crystal	space group	theory	result
BaV(BO3)2	R-3	r2SCAN+U	C15 -11.3 GPa
Nb2PdTe4	C2/m	r²SCAN	C11 122 GPa; C12 51.2 GPa; C13 42.4 GPa; C22 105 GPa; C23 54.5 GPa; C33 144 GPa
Y3Ni2CuAl3	P-62m	r²SCAN	C11 141 GPa; C12 58.9 GPa; C13 83.0 GPa; C33 130 GPa; C44 64.1 GPa
C24H38Br2NiO2P2	P-1	r2SCAN+rVV10	C24 -0.7 GPa; C25 0.1 GPa; C26 -0.7 GPa; C34 -1.2 GPa; C35 -4.2 GPa; C36 -0.3 GPa